Simulation summary

Compound & Symmetry & Case & Theory & Remark & Result & experiment \\
\hline
AuGaSSe & Pmm2 & - & PBE+D3(BJ) & - & calculated density 7.659 g/cm3; mean NN distance 2.548 angstrom; unit cell dimension a 3.998 angstrom; cell parameter along the b axis 4.079 angstrom; c-axis lattice parameter 5.022 angstrom; average nearest-neighbor distance at the 8-coordinate Ga site 2.716 angstrom & - \\
La2RuInO6 & Fm-3m & - & DFT-LDA & - & calculated density 7.727 g/cm3; mean NN distance 2.131 angstrom; unit cell dimension a 7.973 angstrom; average nearest-neighbor distance at the 6-coordinate In site 2.039 angstrom & - \\
HfMoS4 & Pm & - & PBE+D3(BJ) & - & calculated density 5.933 g/cm3; mean NN distance 2.444 angstrom; unit cell dimension a 5.833 angstrom; cell parameter along the b axis 3.301 angstrom; c-axis lattice parameter 6.156 angstrom; lattice parameter β (conventional cell) 108.0 ° & - \\
Si2CGe & P-6m2 & at 4 GPa & rev-vdW-DF2 & - & calculated density 3.923 g/cm3; mean NN distance 2.251 angstrom; shortest Ge–neighbor distance in the first coordination shell 2.240 angstrom; distance from germanium to the furthest atom in its first coordination sphere 2.263 angstrom; volume strain εV -29.37 % & - \\
Ti4InAlC2 & P-6m2 & - & GGA-PBE & - & calculated density 5.077 g/cm3; mean NN distance 2.329 angstrom; unit cell dimension a 3.107 angstrom; c-axis lattice parameter 13.98 angstrom; average nearest-neighbor distance at the 6-coordinate C site 2.118 angstrom & - \\
Fe6Co5Pd & Pmmm & - & GGA-PBEsol & - & calculated density 8.951 g/cm3; mean NN distance 2.427 angstrom; unit cell dimension a 2.799 angstrom; cell parameter along the b axis 5.682 angstrom; c-axis lattice parameter 8.588 angstrom; average nearest-neighbor distance at the 8-coordinate Pd site 2.560 angstrom & - \\
Pb3Ta3C4Ge2 & P3m1 & - & rev-vdW-DF2 & - & calculated density 9.524 g/cm3; mean NN distance 2.224 angstrom; unit cell dimension a 3.440 angstrom; c-axis lattice parameter 23.10 angstrom; mean radius of the first coordination shell around the lead site 2.409 angstrom & - \\
rocksalt barium monotelluride & - & +1.2% uniaxial strain along [001] & GGA-PBEsol & - & calculated density 5.195 g/cm3; mean NN distance 3.470 angstrom; shortest Te–neighbor distance in the first coordination shell 3.470 angstrom; distance from tellurium to the furthest atom in its first coordination sphere 3.516 angstrom; average strain perpendicular to the loading direction -0.122 % & unstrained BaTe (Fm-3m): density = 5.13 g/cm³ (298 K) \\
aluminum orthotantalate & Pnc2 & - & GGA-PBEsol & - & calculated density 7.454 g/cm3; mean NN distance 1.891 angstrom; unit cell dimension a 4.840 angstrom; cell parameter along the b axis 4.588 angstrom; c-axis lattice parameter 5.457 angstrom; average nearest-neighbor distance at the 6-coordinate Al site 1.933 angstrom & AlTaO4 (alumotantite, Pbcn): density = 7.47 g/cm³ \\
normal spinel dizinc stannate & - & - & GGA-PBE & - & calculated density 6.203 g/cm3; mean NN distance 2.038 angstrom; unit cell dimension a 8.756 angstrom; average nearest-neighbor distance at the 6-coordinate Zn site 2.130 angstrom & density = 6.393 g/cm³ (spinel, X-ray density), a = 8.65 Å (H1_1 (spinel type), diffraction) \\
Be2Si & Fm-3m & +1% biaxial strain in the (001) plane & GGA-PBEsol & - & calculated density 2.093 g/cm3; mean NN distance 2.282 angstrom; shortest Si–neighbor distance in the first coordination shell 2.282 angstrom; distance from silicon to the furthest atom in its first coordination sphere 2.282 angstrom; strain along the (001) plane normal -1.258 % & - \\
Na2PtO6 & R-3 & - & GGA-PBE & - & calculated density 5.262 g/cm3; mean NN distance 1.726 angstrom; unit cell dimension a 6.115 angstrom; average nearest-neighbor distance at the 6-coordinate Pt site 2.035 angstrom & - \\
HfSi4C5 & R3m & - & GGA-PBEsol & - & calculated density 5.140 g/cm3; mean NN distance 1.915 angstrom; unit cell dimension a 3.152 angstrom; c-axis lattice parameter 39.52 angstrom; average nearest-neighbor distance at the 4-coordinate Hf site 2.101 angstrom & - \\
Sr2Ag2AsPb & P-6m2 & - & GGA-PBE & - & calculated density 6.499 g/cm3; mean NN distance 2.951 angstrom; unit cell dimension a 4.708 angstrom; c-axis lattice parameter 8.960 angstrom; average nearest-neighbor distance at the 3-coordinate Pb site 2.718 angstrom & - \\
NbSbI & P-6m2 & - & rev-vdW-DF2 & - & calculated density 7.424 g/cm3; mean NN distance 2.856 angstrom; unit cell dimension a 3.468 angstrom; c-axis lattice parameter 14.67 angstrom; average nearest-neighbor distance at the 6-coordinate Nb site 2.856 angstrom & - \\
ScAgBr4 & P2/m & - & PBE+D3(BJ) & - & calculated density 4.638 g/cm3; mean NN distance 2.681 angstrom; unit cell dimension a 6.202 angstrom; cell parameter along the b axis 3.893 angstrom; c-axis lattice parameter 7.006 angstrom; lattice parameter β (conventional cell) 91.20 ° & - \\
HfV3O8 & C2/m & - & GGA-PBEsol & - & calculated density 6.153 g/cm3; mean NN distance 1.922 angstrom; unit cell dimension a 9.152 angstrom; cell parameter along the b axis 5.875 angstrom; c-axis lattice parameter 4.611 angstrom; lattice parameter β (conventional cell) 90.68 ° & - \\
Al2SeTe2 & R-3m & - & PBE+D3(BJ) & - & calculated density 5.235 g/cm3; mean NN distance 2.692 angstrom; unit cell dimension a 3.849 angstrom; c-axis lattice parameter 28.79 angstrom; average nearest-neighbor distance at the 6-coordinate Al site 2.729 angstrom & - \\
K4PI & R-3m & - & GGA-PBEsol & - & calculated density 2.020 g/cm3; mean NN distance 3.239 angstrom; unit cell dimension a 5.636 angstrom; c-axis lattice parameter 28.18 angstrom; average nearest-neighbor distance at the 8-coordinate I site 3.751 angstrom & - \\
germanous oxide & Pmn21 & - & rev-vdW-DF2 & - & calculated density 4.584 g/cm3; mean NN distance 1.942 angstrom; unit cell dimension a 3.018 angstrom; cell parameter along the b axis 4.544 angstrom; c-axis lattice parameter 4.682 angstrom; average nearest-neighbor distance at the 3-coordinate Ge site 1.958 angstrom & - \\
MgCd2S2Se & P3m1 & - & GGA-PBEsol & - & calculated density 4.306 g/cm3; mean NN distance 2.521 angstrom; unit cell dimension a 4.145 angstrom; c-axis lattice parameter 10.16 angstrom; average nearest-neighbor distance at the 4-coordinate Cd site 2.557 angstrom & - \\
cubic BaMoO3 & - & - & GGA-PBEsol & - & calculated density 7.237 g/cm3; mean NN distance 2.172 angstrom; unit cell dimension a 4.011 angstrom; average nearest-neighbor distance at the 6-coordinate Mo site 2.006 angstrom & density = 7.079 g/cm³ (perovskite type, X-ray cell volume), a = 4.04 Å (perovskite type) \\
PbGeSiN4 & Pm & - & GGA-PBE & - & calculated density 6.310 g/cm3; mean NN distance 1.838 angstrom; unit cell dimension a 8.170 angstrom; cell parameter along the b axis 3.179 angstrom; c-axis lattice parameter 8.234 angstrom; lattice parameter β (conventional cell) 116.4 ° & - \\
BaPbSn2O6 & P4/mmm & - & r²SCAN & - & calculated density 8.119 g/cm3; mean NN distance 2.223 angstrom; unit cell dimension a 5.809 angstrom; c-axis lattice parameter 4.109 angstrom; average nearest-neighbor distance at the 12-coordinate Pb site 2.900 angstrom & - \\
NbZr4N5 & Immm & - & r²SCAN & - & calculated density 7.434 g/cm3; mean NN distance 2.264 angstrom; unit cell dimension a 3.218 angstrom; cell parameter along the b axis 4.553 angstrom; c-axis lattice parameter 16.09 angstrom; average nearest-neighbor distance at the 6-coordinate Nb site 2.269 angstrom & - \\
hexagonal GST147 & - & - & rev-vdW-DF2 & - & calculated density 6.341 g/cm3; mean NN distance 3.032 angstrom; unit cell dimension a 4.307 angstrom; c-axis lattice parameter 23.68 angstrom; average nearest-neighbor distance at the 6-coordinate Sb site 3.108 angstrom & density = 6.503 g/cm³ (trigonal, calculated from lattice parameters), a = 4.21, c = 23.65 Å (hexagonal) \\
In2AsSb & P3m1 & - & GGA-PBE & doubtful & calculated density 5.358 g/cm3 & - \\
Ba2ZrSnO6 & P4/mmm & - & GGA-PBE & - & calculated density 6.500 g/cm3; mean NN distance 2.264 angstrom; unit cell dimension a 4.213 angstrom; c-axis lattice parameter 8.355 angstrom; average nearest-neighbor distance at the 6-coordinate Sn site 2.095 angstrom & - \\
H2S & P42nm & - & r²SCAN+D3(BJ) & - & calculated density 1.324 g/cm3; mean NN distance 1.351 angstrom; unit cell dimension a 4.601 angstrom; c-axis lattice parameter 4.038 angstrom; average nearest-neighbor distance at the 2-coordinate S site 1.351 angstrom & H2S (phase not stated): density = 1.217 g/cm³ (78 K) \\
Sr2Mn2ZnSb3 & I4mm & - & GGA-PBEsol & - & calculated density 5.835 g/cm3; mean NN distance 2.863 angstrom; unit cell dimension a 4.318 angstrom; c-axis lattice parameter 21.85 angstrom; mean radius of the first coordination shell around the antimony site 3.122 angstrom & - \\
Mg3CuZn2O6 & P3m1 & - & GGA-PBEsol & - & calculated density 4.287 g/cm3; mean NN distance 1.962 angstrom; unit cell dimension a 3.259 angstrom; c-axis lattice parameter 15.29 angstrom; average nearest-neighbor distance at the 4-coordinate Cu site 1.961 angstrom & - \\
Sr2SnNbO6 & P4/mmm & - & r²SCAN & - & calculated density 5.996 g/cm3; mean NN distance 2.193 angstrom; unit cell dimension a 4.048 angstrom; c-axis lattice parameter 8.162 angstrom; average nearest-neighbor distance at the 6-coordinate Sn site 2.032 angstrom & - \\